DFT results

substrate-free ZrO2 film 8 cation layers thick, cut parallel to the (110) plane of the monoclinic P21/c crystal, H2O adsorbed on both faces, 1 per 39 Å² on each by one-shot HSE06 on r²SCAN+rVV10 orbitals and geometries (remark: not checked against measurements) -> energy relative to the bulk monoclinic (P21/c) phase and free H2O at 0 K 204.3 meV per cation
substrate-free HfO2 film 8 cation layers thick, cut parallel to the (110) plane of the monoclinic P21/c crystal, H2O adsorbed on both faces, 4 per 38 Å² on each by PBEsol on r²SCAN+rVV10 geometries (remark: not checked against measurements) -> energy relative to the bulk monoclinic (P21/c) phase and free H2O at 0 K -212.4 meV per cation
substrate-free Hf0.5Zr0.5O2 film 6 cation layers thick, cut parallel to the (100) plane of the antipolar Pbca crystal, cations ordered in alternating Hf and Zr planes, 2 H2O added to each face of the 27 Å² surface cell, Miller indices for a 10.0 × 5.2 × 5.1 Å cell by r²SCAN on r²SCAN+rVV10 geometries (remark: not checked against measurements) -> energy relative to the bulk monoclinic (P21/c) phase and free H2O at 0 K 2.5 meV per cation, energy of the crystal that it was cut from relative to the bulk monoclinic (P21/c) phase 40.9 meV per cation